* alpha-Al2O3 (space group R-3c), (Ca_Al–C_O) defect complex, most stable configuration of each charge state: r²SCAN (remark: the supercell may bias an open shell's anisotropy; not checked against measurements) slope of the formation energy with tensile biaxial strain in the (001) plane (charge -1, Fermi level at the valence band top) -578 meV/%, slope of the formation energy with tensile strain under uniaxial stress along [100] (charge -1, Fermi level at the valence band top, minimum over orientations) -242 meV/%, slope of the formation energy with tensile strain under uniaxial stress along [100] (charge -1, Fermi level at the valence band top, maximum over orientations) -172 meV/%
* m-ZrO2, (Va_Zr–Nb_Zr) defect complex, most stable configuration of each charge state: HSE (remark: the supercell may bias an open shell's anisotropy; not checked against measurements) slope of the formation energy with tensile biaxial strain in the (001) plane (charge -4, Fermi level at the valence band top) -285 meV/%, slope of the formation energy with tensile strain under uniaxial stress along [100] (charge -4, Fermi level at the valence band top) -175 meV/%